DFT results

formula, system, theory, shortest bond length O-Al [Å], longest bond length O-Al [Å]
clean (11̄02) face of Al₂O₃ in the alpha phase, surface O atom (bonded to 4 Al; 0.9 Å below the surface's top heavy atom; one of 10 alike), r²SCAN+rVV10, 1.87, 1.99